When As1 In2 P1 (I-42d) (temperature: 300, mass of: In, mass: 70.6) is calculated with Boltzmann equation in r2SCAN+rVV10, with In's mass set to 70.6, the wave-like tunneling fraction of the lattice thermal conductivity at 300 K from the Boltzmann transport equation in r2SCAN with the mass of one element altered is 1.17 %, the four-phonon scattering fraction for heat-carrying modes at 300 K from the Boltzmann transport equation with r2SCAN and an altered atomic mass for one element is 14.5 %, the mean free path Λ50 at which the normalized cumulative κ_lat reaches 0.5 (r²SCAN BTE, one element's mass modified, T = 300 K) is 445.8 nm, the κL along a at 300 K (BTE, r2SCAN, one element's mass modified) is 23.77 W/(m·K), the phonon thermal conductivity along the b axis at T = 300 K from r²SCAN Boltzmann transport calculations with the mass of one atomic species modified is 23.77 W/(m·K) and the r²SCAN Boltzmann transport lattice thermal conductivity κ_lat along c at 300 K with an artificial mass for one element is 22.50 W/(m·K).
When berndtite (SnS2) (P-3m1) is calculated with a thermal average over PBEsol's bands (fitted to HSE06's), the m*h,cond (HSE06 bands) is 0.873 m_0.
When Au3Si (R-3m) (no spin) is calculated with r²SCAN, the mean atomic volume is 22.2 A^3/atom.
When Co5Al4Ge (P4/mmm) is calculated with r²SCAN, the bulk elastic modulus is 183 GPa.
When Be4 Se1 Te3 (I-42m) (temperature: 300) is calculated with Boltzmann equation in r2SCAN+rVV10, the Tr(κL)/3 at 300 K from DFT (r2SCAN) and the Boltzmann transport equation is 42.21 W/(m·K), the worst-direction phonon thermal conductivity kph at 300 K (Boltzmann transport, r2SCAN) is 41.13 W/(m·K), the max/min LTC anisotropy at 300 K (DFT-r2SCAN + BTE) is 1.04 and the mean relative phonon linewidth at 300 K (dispersion-corrected r2SCAN) is 0.3 %.
We ran r²SCAN on Cd1 Cu2 Ge1 S3 Se1 (Cm) and found that its lattice contribution to the thermal conductivity at 300 K, maximized over direction (Boltzmann equation, r2SCAN functional) is 4.75 W/(m·K).
When Nb5 Ti1 (C2/m) is calculated with r²SCAN, the E_f is 0.01 eV atom⁻¹.
We ran r²SCAN on Au1 Ca1 P1 (P6_3/mmc) and found that its volumetric mass density is 7.15 g/cm^3, its formation energy with respect to competing phases is -86 meV/atom, its crystal binding energy relative to isolated atoms is 3.97 eV atom⁻¹ and its DOS at the Fermi level is 0.05 per eV per atom.
We ran r2SCAN+U on PbMnO(BO3) (Pnma) and found that its maximum atomic magnetic moment μ_max is 3.33 μB, its spontaneous magnetization is 0.53 T and its FM stabilisation energy against the most favourable competing order is 4 meV per magnetic atom.
We ran r2SCAN0 on pyrochlore Dy2Sn2O7 (remark: 4f levels left out) and found that its calculated min. direct gap is 5.93 eV.
We ran r²SCAN on Pd8Te (I4/mmm) and found that its bandwidth of hyperbolic dispersion is 0.00 eV, its C* value in CIELAB colour space is 6, its color coordinate L* is 86, its a* (redness/greenness) is 0.00, its CIE 1976 colour parameter b* is 6 and its lowest plasma energy Ep over electric-field directions is 4.23 eV.
We ran r2SCANh on CuIn2AsTe2 (I-4m2) and found that its E_f is -0.42 eV atom⁻¹.